Within r2SCAN+rVV10 on rescaled r2SCAN geometries, O trapped at a vacancy of Al in Al3Sc (Pm-3m) (remark: not checked against measurements) is found to have a log10 of the vacancies per host atom needed to trap half of the O (100 °C) of -6.0, a log10 of the vacancies per host atom needed to trap half of the O (400 °C) of -3.6 and a log10 of the vacancies per host atom needed to trap half of the O (800 °C) of -2.5.
O at a vacancy trap site in Cu (#225) was studied in r²SCAN (remark: not checked against measurements), where its log10 of the vacancies per host atom needed to trap half of the O (100 °C) equals -13.5, its log10 of the vacancies per host atom needed to trap half of the O (400 °C) equals -8.0 and its log10 of the vacancies per host atom needed to trap half of the O (800 °C) equals -5.5.
Within PBEsol on rescaled r2SCAN geometries, O trapped at a vacancy of Ni in NiAl (Pm-3m) (remark: not checked against measurements) is found to have a log10 of the vacancies per host atom needed to trap half of the O (100 °C) of -20.1, a log10 of the vacancies per host atom needed to trap half of the O (400 °C) of -11.0 and a log10 of the vacancies per host atom needed to trap half of the O (800 °C) of -6.8.
One O atom captured by the Al monovacancy in Al2 Cu1 (#140) was studied in r2SCAN+rVV10 on rescaled r2SCAN geometries (remark: not checked against measurements), where its log10 of the vacancies per host atom needed to trap half of the O (100 °C) equals -4.4, its log10 of the vacancies per host atom needed to trap half of the O (400 °C) equals -2.8 and its log10 of the vacancies per host atom needed to trap half of the O (800 °C) equals -2.0.
Within RPBE on rescaled r2SCAN geometries, one O atom captured by the Al monovacancy in Al1 Ir1 (#221) (remark: not checked against measurements; the real crystal is probably full of vacancies, unlike this ideal one) is found to have a log10 of the vacancies per host atom needed to trap half of the O (100 °C) of -8.5, a log10 of the vacancies per host atom needed to trap half of the O (400 °C) of -5.2 and a log10 of the vacancies per host atom needed to trap half of the O (800 °C) of -3.7.
One O atom captured by the N monovacancy in N1 Ta1 (#187) was studied in r²SCAN (remark: not checked against measurements), where its log10 of the vacancies per host atom needed to trap half of the O (100 °C) equals -81.3, its log10 of the vacancies per host atom needed to trap half of the O (400 °C) equals -45.4 and its log10 of the vacancies per host atom needed to trap half of the O (800 °C) equals -28.7.
Within RPBE on rescaled r2SCAN geometries, O at a vacancy trap site in W (#229) (remark: not checked against measurements) is found to have a log10 of the vacancies per host atom needed to trap half of the O (100 °C) of -42.1, a log10 of the vacancies per host atom needed to trap half of the O (400 °C) of -23.6 and a log10 of the vacancies per host atom needed to trap half of the O (800 °C) of -15.0.
Within PBEsol on rescaled r2SCAN geometries, one O atom captured by the Rh monovacancy in Rh1 Si1 (#62) (remark: not checked against measurements) is found to have a log10 of the vacancies per host atom needed to trap half of the O (100 °C) of -40.2, a log10 of the vacancies per host atom needed to trap half of the O (400 °C) of -22.4 and a log10 of the vacancies per host atom needed to trap half of the O (800 °C) of -14.1.
O at a vacancy trap site in Os (#194) was studied in RPBE on rescaled r2SCAN geometries (remark: not checked against measurements), where its log10 of the vacancies per host atom needed to trap half of the O (100 °C) equals -47.1, its log10 of the vacancies per host atom needed to trap half of the O (400 °C) equals -26.3 and its log10 of the vacancies per host atom needed to trap half of the O (800 °C) equals -16.6.
Within PBEsol on rescaled r2SCAN geometries, one O atom captured by the Ni monovacancy in Ni2 Si1 (#62) (the lowest of the inequivalent Ni sites) (remark: not checked against measurements; includes the vacancy's move to another kind of site) is found to have a log10 of the vacancies per host atom needed to trap half of the O (100 °C) of -14.3, a log10 of the vacancies per host atom needed to trap half of the O (400 °C) of -8.3 and a log10 of the vacancies per host atom needed to trap half of the O (800 °C) of -5.4.
One O atom captured by the Ni monovacancy in Al3 Ni2 (#164) was studied in PBEsol on rescaled r2SCAN geometries (remark: not checked against measurements), where its log10 of the vacancies per host atom needed to trap half of the O (100 °C) equals -13.3, its log10 of the vacancies per host atom needed to trap half of the O (400 °C) equals -7.5 and its log10 of the vacancies per host atom needed to trap half of the O (800 °C) equals -4.7.
Within RPBE on rescaled r2SCAN geometries, one O atom captured by the Hf monovacancy in Hf1 N1 (#225) (remark: not checked against measurements; a site further from the vacancy may bind it more) is found to have a log10 of the vacancies per host atom needed to trap half of the O (100 °C) of -2.7, a log10 of the vacancies per host atom needed to trap half of the O (400 °C) of -2.0 and a log10 of the vacancies per host atom needed to trap half of the O (800 °C) of -1.7.
Within r2SCAN+rVV10 on rescaled r2SCAN geometries, one O atom captured by the Ta monovacancy in C1 Ta1 (#225) (remark: not checked against measurements) is found to have a log10 of the vacancies per host atom needed to trap half of the O (100 °C) of -41.2, a log10 of the vacancies per host atom needed to trap half of the O (400 °C) of -23.5 and a log10 of the vacancies per host atom needed to trap half of the O (800 °C) of -15.3.
One O atom captured by the Si monovacancy in Ru1 Si1 (#221) was studied in RPBE on rescaled r2SCAN geometries (remark: not checked against measurements), where its log10 of the vacancies per host atom needed to trap half of the O (100 °C) equals -13.4, its log10 of the vacancies per host atom needed to trap half of the O (400 °C) equals -7.4 and its log10 of the vacancies per host atom needed to trap half of the O (800 °C) equals -4.6.
Within PBEsol on rescaled r2SCAN geometries, one O atom captured by the N monovacancy in N1 Ti2 (#136) (remark: not checked against measurements) is found to have a log10 of the vacancies per host atom needed to trap half of the O (100 °C) of -25.0, a log10 of the vacancies per host atom needed to trap half of the O (400 °C) of -13.9 and a log10 of the vacancies per host atom needed to trap half of the O (800 °C) of -8.7.
O trapped at a vacancy in Ru (P63/mmc) was studied in PBEsol on rescaled r2SCAN geometries (remark: not checked against measurements), where its log10 of the vacancies per host atom needed to trap half of the O (100 °C) equals -37.7, its log10 of the vacancies per host atom needed to trap half of the O (400 °C) equals -21.1 and its log10 of the vacancies per host atom needed to trap half of the O (800 °C) equals -13.4.
Within RPBE on rescaled r2SCAN geometries, one O atom captured by the Si monovacancy in Mo3 Si1 (#223) (remark: not checked against measurements) is found to have a log10 of the vacancies per host atom needed to trap half of the O (100 °C) of -30.4, a log10 of the vacancies per host atom needed to trap half of the O (400 °C) of -17.2 and a log10 of the vacancies per host atom needed to trap half of the O (800 °C) of -11.0.
Within PBEsol on rescaled r2SCAN geometries, one O atom captured by the Al monovacancy in Al1 Rh1 (#221) (remark: not checked against measurements) is found to have a log10 of the vacancies per host atom needed to trap half of the O (100 °C) of -8.9, a log10 of the vacancies per host atom needed to trap half of the O (400 °C) of -5.5 and a log10 of the vacancies per host atom needed to trap half of the O (800 °C) of -3.9.
One O atom captured by the N monovacancy in Al1 N2 Ti1 (#141) was studied in RPBE on rescaled r2SCAN geometries (remark: not checked against measurements), where its log10 of the vacancies per host atom needed to trap half of the O (100 °C) equals -76.8, its log10 of the vacancies per host atom needed to trap half of the O (400 °C) equals -42.7 and its log10 of the vacancies per host atom needed to trap half of the O (800 °C) equals -26.8.
Within r2SCAN+rVV10 on rescaled r2SCAN geometries, one O atom captured by the Ti monovacancy in Si2 Ti1 (#63) (remark: not checked against measurements) is found to have a log10 of the vacancies per host atom needed to trap half of the O (100 °C) of -15.1, a log10 of the vacancies per host atom needed to trap half of the O (400 °C) of -8.7 and a log10 of the vacancies per host atom needed to trap half of the O (800 °C) of -5.8.
Within r2SCAN+rVV10 on rescaled r2SCAN geometries, one O atom captured by the Al monovacancy in Al2 Pt1 (#225) (remark: not checked against measurements; a lower, broken-up form of the interstitial isn't counted) is found to have a log10 of the vacancies per host atom needed to trap half of the O (100 °C) of -14.1, a log10 of the vacancies per host atom needed to trap half of the O (400 °C) of -7.9 and a log10 of the vacancies per host atom needed to trap half of the O (800 °C) of -5.0.
O trapped at a vacancy of Ru in Ru2Al3 (I4/mmm) was studied in PBEsol on rescaled r2SCAN geometries (remark: not checked against measurements), where its log10 of the vacancies per host atom needed to trap half of the O (100 °C) equals -34.5, its log10 of the vacancies per host atom needed to trap half of the O (400 °C) equals -19.1 and its log10 of the vacancies per host atom needed to trap half of the O (800 °C) equals -12.1.
O at a vacancy trap site in Pt (#225) was studied in r2SCAN+rVV10 on rescaled r2SCAN geometries (remark: not checked against measurements; run without spin, though r2SCAN would give the crystal moments), where its log10 of the vacancies per host atom needed to trap half of the O (100 °C) equals -15.2, its log10 of the vacancies per host atom needed to trap half of the O (400 °C) equals -8.8 and its log10 of the vacancies per host atom needed to trap half of the O (800 °C) equals -5.8.
O at a vacancy trap site in Al (#225) was studied in RPBE on rescaled r2SCAN geometries (remark: not checked against measurements), where its log10 of the vacancies per host atom needed to trap half of the O (100 °C) equals -2.2, its log10 of the vacancies per host atom needed to trap half of the O (400 °C) equals -1.5 and its log10 of the vacancies per host atom needed to trap half of the O (800 °C) equals -1.2.
One O atom captured by the Ni monovacancy in Al1 Ni3 (#221) was studied in PBEsol on rescaled r2SCAN geometries (remark: not checked against measurements; run without spin, though r2SCAN would give the crystal moments), where its log10 of the vacancies per host atom needed to trap half of the O (100 °C) equals -19.0, its log10 of the vacancies per host atom needed to trap half of the O (400 °C) equals -10.8 and its log10 of the vacancies per host atom needed to trap half of the O (800 °C) equals -7.0.
O trapped at a vacancy of Ni in Ni3Si (Pm-3m) was studied in RPBE on rescaled r2SCAN geometries (remark: not checked against measurements), where its log10 of the vacancies per host atom needed to trap half of the O (100 °C) equals -20.0, its log10 of the vacancies per host atom needed to trap half of the O (400 °C) equals -11.6 and its log10 of the vacancies per host atom needed to trap half of the O (800 °C) equals -7.7.
Within RPBE on rescaled r2SCAN geometries, one O atom captured by the W monovacancy in C1 W1 (#187) (remark: not checked against measurements) is found to have a log10 of the vacancies per host atom needed to trap half of the O (100 °C) of -56.3, a log10 of the vacancies per host atom needed to trap half of the O (400 °C) of -31.9 and a log10 of the vacancies per host atom needed to trap half of the O (800 °C) of -20.6.
Within r2SCAN+rVV10 on rescaled r2SCAN geometries, O at a vacancy trap site in Nb (#229) (remark: not checked against measurements) is found to have a log10 of the vacancies per host atom needed to trap half of the O (100 °C) of -10.8, a log10 of the vacancies per host atom needed to trap half of the O (400 °C) of -6.1 and a log10 of the vacancies per host atom needed to trap half of the O (800 °C) of -3.9.
One O atom captured by the Si monovacancy in Ir1 Si1 (#62) was studied in RPBE on rescaled r2SCAN geometries (remark: not checked against measurements), where its log10 of the vacancies per host atom needed to trap half of the O (100 °C) equals -16.6, its log10 of the vacancies per host atom needed to trap half of the O (400 °C) equals -9.3 and its log10 of the vacancies per host atom needed to trap half of the O (800 °C) equals -5.9.
Within r²SCAN, one O atom captured by the Si monovacancy in Pd2 Si1 (#189) (the lowest of the inequivalent Si sites) (remark: not checked against measurements) is found to have a log10 of the vacancies per host atom needed to trap half of the O (100 °C) of -8.7, a log10 of the vacancies per host atom needed to trap half of the O (400 °C) of -5.0 and a log10 of the vacancies per host atom needed to trap half of the O (800 °C) of -3.2.
O at a vacancy trap site in Ir (#225) was studied in r2SCAN+rVV10 on rescaled r2SCAN geometries (remark: not checked against measurements), where its log10 of the vacancies per host atom needed to trap half of the O (100 °C) equals -29.6, its log10 of the vacancies per host atom needed to trap half of the O (400 °C) equals -16.8 and its log10 of the vacancies per host atom needed to trap half of the O (800 °C) equals -10.9.
Within PBEsol on rescaled r2SCAN geometries, one O atom captured by the N monovacancy in N1 Ti1 (#225) (remark: not checked against measurements) is found to have a log10 of the vacancies per host atom needed to trap half of the O (100 °C) of -89.8, a log10 of the vacancies per host atom needed to trap half of the O (400 °C) of -50.1 and a log10 of the vacancies per host atom needed to trap half of the O (800 °C) of -31.7.